We ran HSE06 on the (110) surface of MnPd3Ga2 in P4/mmm (6.6 Å film) (remark: doubtful) and found that its density of states within about 0.2 eV of the Fermi level is 0.305 states/eV per atom.
We ran GAM on tetragonal BaYBi in I4/mmm and found that its density of states within about 0.2 eV of the Fermi level is 1.471 states/eV per atom.
We ran HISS on the (110) surface of monoclinic Ti8AlSb2 in C2/m (11.8 Å thick) and found that its density of states within about 0.2 eV of the Fermi level is 0.582 states/eV per atom.
When theta-CuGa2 is calculated with r2SCAN+D3(BJ), the density of states within about 0.2 eV of the Fermi level is 0.236 states/eV per atom and the mean Fermi velocity is 11.84 10⁵ m/s.
We ran r2SCAN+SOC on the (11-20) surface of Sc2BiS in R-3m (7.6 Å film) and found that its density of states within about 0.2 eV of the Fermi level is 0.550 states/eV per atom.
We ran PBEsol on the (10-10) surface of hexagonal Mg6PtGa2 in P-62m (13.4 Å thick) (remark: doubtful) and found that its density of states within about 0.2 eV of the Fermi level is 0.357 states/eV per atom.
We ran r2SCAN+SOC on tetragonal La2ZnIn in P4/mmm and found that its density of states within about 0.2 eV of the Fermi level is 0.857 states/eV per atom and its mean Fermi velocity is 2.795 10⁵ m/s.
We ran mBEEF on the (110) surface of tetragonal Nb4Mo in I4/m (15.4 Å thick) and found that its density of states within about 0.2 eV of the Fermi level is 1.018 states/eV per atom.
We ran PBEsol on the (10-10) surface of CaCu2Al in P63/mmc (3.6 Å film) and found that its density of states within about 0.2 eV of the Fermi level is 0.552 states/eV per atom.
When the (10-11) surface of Cu in R-3m (10.8 Å film) is calculated with PBEsol, the density of states within about 0.2 eV of the Fermi level is 0.302 states/eV per atom.
We ran PBEsol on a (110) slab of Ru2AuAl3 (~11 Å thick, indexed on the ordered crystal's axes, outermost Al replaced by Ga) and found that its density of states within about 0.2 eV of the Fermi level is 0.377 states/eV per atom.
When the (001) surface of orthorhombic Ta6WMo5 in Immm (20.3 Å thick) is calculated with r2SCAN+SOC, the density of states within about 0.2 eV of the Fermi level is 0.716 states/eV per atom.
We ran PBEsol+U+SOC on the (11-20) surface of hexagonal TbGa2 in P6/mmm (8.4 Å thick) and found that its density of states within about 0.2 eV of the Fermi level is 0.719 states/eV per atom, its largest spin moment on one atom is 5.946 μB and its largest orbital moment on one atom, in size is 1.449 μB.
We ran HSE06 on tetragonal Ca4Mg in P-42_1c and found that its density of states within about 0.2 eV of the Fermi level is 0.865 states/eV per atom.
We ran vdW-DF on the (100) surface of tetragonal AuAg8 in I4/mmm (8.6 Å thick) and found that its density of states within about 0.2 eV of the Fermi level is 0.305 states/eV per atom.
We ran PBEsol on the (100) surface of Sr2RuCuO6 in I4/m (10.5 Å film) and found that its density of states within about 0.2 eV of the Fermi level is 0.515 states/eV per atom and its spin polarisation near the Fermi level is 45.26 %.
We ran HISS on the (110) surface of monoclinic Sr3Mg2Al4 in C2/m (8.8 Å thick) and found that its density of states within about 0.2 eV of the Fermi level is 0.439 states/eV per atom.
When the (11-20) surface of rhombohedral Cu4Al3 in R3m (5.4 Å thick) is calculated with HISS, the density of states within about 0.2 eV of the Fermi level is 0.305 states/eV per atom.
We ran r²SCAN on a (001) slab of Sc5Si2Te2 (~11 Å thick, indexed on the ordered crystal's axes, outermost Sc replaced by Y) and found that its density of states within about 0.2 eV of the Fermi level is 0.869 states/eV per atom.
We ran PBEsol on the (010) surface of Tm2Ni2Al in Immm (5.3 Å film) and found that its density of states within about 0.2 eV of the Fermi level is 4.378 states/eV per atom, its spin polarisation near the Fermi level is -78.84 % and its largest spin moment on one atom is 1.315 μB.
We ran BLYP on the (110) surface of tetragonal TaAu2Cu in P4/mmm (6.2 Å thick) and found that its density of states within about 0.2 eV of the Fermi level is 0.578 states/eV per atom.
When the (100) surface of tetragonal SrPdSi3 in I4mm (4.3 Å thick) is calculated with PBEsol, the density of states within about 0.2 eV of the Fermi level is 0.542 states/eV per atom.
When orthorhombic SrPtCuAl5 in Imm2 is calculated with BEEF-vdW, the density of states within about 0.2 eV of the Fermi level is 0.274 states/eV per atom.
When the (11-20) surface of rhombohedral Au3In3Sn in R-3 (8.2 Å thick) is calculated with r²SCAN (remark: doubtful), the density of states within about 0.2 eV of the Fermi level is 0.364 states/eV per atom.